Simulation summary

Calculations on Cr2VTe4 (space group C2/m, no. 12) ((001) biaxial strain, ε = -3%) with PBEsol yield an average volume per atom of 21.4 Å3/atom.